At the DFT-PBEsol level, Ge3CSi4O16 in C2, no. 5 (remark: doubtful: it includes the strain energy of another functional's geometry) shows an energy of mixing from GeSiO4 and CSiO4 in the C2221 structure of 6.816 meV/atom.